At the transition-state theory on rev-vdW-DF2//r²SCAN+rVV10 level, Mo(CO)6 adsorbed on a full inhibitor layer of trimethylamine (bound by NMe3 → C3H8N* + ½ H2; 3.3 per nm²) on clean Mo(110) (1.54 nm² of surface per supercell) (remark: not checked against measurements; it binds more strongly between the inhibitors; with estimated vibrations) shows a log10(k_des/s⁻¹) for molecular desorption at 150 °C of 12.5. According to HSE06 on r²SCAN geometries, an O atom (bonded to 3 In and 1 Zn; 3.67 Å from the defect) at an O vacancy (charge +2; the missing O was bonded to 3 In and 1 Zn; nearest metals In at 2.2 Å, Zn at 2.3 Å, In at 2.4 Å, In at 2.6 Å and Ga at 3.1 Å) in amorphous InGaZnO4 (a-InGaZnO4) (remark: such values missed their lab check; a learned potential made the glass) has a ¹⁷O QCC (C_Q) of 3.09 MHz. At the r2SCAN level, a Ga vacancy containing 2 extra H near the interface of an amorphous HfO2 film on amorphous InGa3Zn2O8 (within non-crystalline InGa3Zn2O8, 3.0 Å from interface no. 1) (remark: one site in one model; the passivant doesn't stay bonded at the defect; this method missed its lab check) shows an O-H bond distance, charge state +2 of 0.972 Å, a harmonic O-H stretch wavenumber, charge state +2 of 3632 1/cm, an anharmonic ν̃(O–H) stretch, charge state +2 of 3440 1/cm, a harmonic O-D stretching-mode wavenumber in the +2 charge state of 2644 1/cm and an anharmonic O–D stretching-mode wavenumber (q = +2) of 2542 1/cm. According to r2SCAN, substitutional W on the In site complexed with interstitial O (W_In–O_i) in c-In2O3 (defect charge +1, In site with CN = 6, host d(In–O) = 2.13–2.23 Å) (remark: such values missed their lab check) has a defect-induced change in the 1s binding energy of one oxygen atom 0.9 Å from the center of the defect (initial-state model, relative to the perfect crystal) of 0.45 eV, an initial-state ΔEB(O 1s), defective minus perfect crystal, for a single atom 2.0 Å from the defect centre (lower signed value of 2 site types there) of 0.45 eV, an O 1s BE shift vs. defect-free bulk in the initial-state approximation (single atom 2.0 Å from the defect centre, higher-valued of 2 environments at this distance) of 0.56 eV, a defect-induced change in the 1s binding energy of one oxygen atom 2.1 Å from the center of the defect (initial-state model, relative to the perfect crystal) of 1.07 eV, a defect-induced change in the 1s binding energy of one oxygen atom 2.3 Å from the center of the defect (initial-state model, relative to the perfect crystal) of 0.79 eV and a defect-induced change in the 1s binding energy of one oxygen atom 2.9 Å from the center of the defect (initial-state model, relative to the perfect crystal) of 0.74 eV. According to RPBE, Si (Fd-3m, #227) (under (111)[-1-12] shear, all other stress components relaxed) (remark: the same calculation in r2SCAN missed its lab check; in r2SCAN an instability sets in before the peak) has an ideal shear strength (first maximum of the true stress) of 11.8 GPa. At the r²SCAN+rVV10 level, Zn lattice-matched in-plane to an Rh(110) substrate (1 atomic layer) (remark: the slab's magnetism may be an artefact) shows a vacuum level relative to the Fermi level of 4.31 eV, a closest film–substrate contact to Rh, first film layer of 2.57 Å, a Bader atomic charge averaged over the first layer of 0.30 e and an absolute value of the Hirshfeld-projected spin moment per atom, top layer of 0.00 μB. According to r²SCAN on r²SCAN+rVV10 geometries, intact adsorbed H2O2 on clean Cu(111) (areal coverage of 1.14 per square nanometer) (remark: at best metastable, as a reacted form is lower) has a work function Φ of the adsorbate/substrate system of 4.89 eV. According to HSE06 ΔSCF on r²SCAN+rVV10 geometries, the amorphous SiO2 surface at a coverage of 4.1 F atoms per nm² (remark: its lab check passed, but had no case like this; one small patch, and a learned potential made the glass; the surface is metastable, as it has a lower form) has a Si 2p3/2 core-level binding energy of an interior atom about 5 Å below the surface (relative to vacuum, calibrated against one experimental peak) of 109.57 eV and an O 1s core-level binding energy of an interior atom about 5 Å below the surface (relative to vacuum, calibrated against one experimental peak) of 538.80 eV. According to ωB97M-V/SMD//B3LYP-D4, the first intermediate in the aqueous cleavage of the Si-Ge bond of Si(GeH3)(OH)2-GeH3 (a cluster model of SiGe) by HF with HCl (3 further explicit waters, etchant at 1 mol/L, its parts already together, associative path; at this point: adduct) has a WBI(Si–Ge_leaving) of 0.75, a net atomic charge of the silicon centre from intrinsic atomic orbitals of 1.30 e, an IAO partial charge of the leaving germanium atom of -0.02 e and a new-bond Si–F Wiberg index of 0.42. According to rev-vdW-DF2, substitutional W at a top-layer Al site of the Al-terminated Al3Ti(110) surface has a W z-coordinate relative to the top atoms of the clean slab (positive towards vacuum) of -0.11 Å, an off-center displacement of W of 0.11 Å, a shortest W–Al distance of 2.57 Å, a shortest W–Ti distance of 2.67 Å, a partial charge on W from Bader analysis of -1.92 e and a largest shift in a host atom's position of 0.12 Å. According to r²SCAN+rVV10, NbCl5 adsorbed on Ru(0001), with a quarter layer of O in hcp hollows (2×2) (coverage 0.99 per nm², intact) has a q_ads (Bader, net) of -0.34 e and a work function shift upon adsorption of 0.57 eV. According to LDA, polar o-HfO2 with 6.25% of the cations replaced by Al and 1.56% of the O sites left vacant as compensation (ε = -1% (biaxial), (111) film, Hf30Al2O63 SQS supercell, uniform P reversal, oxygen moving across the cation planes via a Pbcm structure) (remark: the same calculation in r2SCAN+rVV10 missed its lab check; real films switch at far lower fields) has an intrinsic Ec from the steepest slope of the path (forward) of 19.7 MV/cm and an intrinsic coercive field for backward switching, from the steepest slope of the energy path of 16.9 MV/cm.